Calculated properties

| formula | case | functional | remark | quadrupole coupling constant C_Q of ¹¹⁵In [MHz] |
|---|---|---|---|---|
| low-density non-crystalline InGaZnO4 (mass density 5.53 g/cm³) | In atom (bonded to 4 O; to 5 O without the defect; 2.88 Å from the defect) at an O vacancy (charge 0; the missing O was bonded to 3 In and 1 Zn; nearest metals In at 1.7 Å, Zn at 2.0 Å, In at 2.5 Å, In at 2.9 Å and In at 2.9 Å) | HSE06 on r2SCAN geometries | such values missed their lab check, which had only other elements; a learned potential made the glass; the sign means little, as η is near 1 | -231 |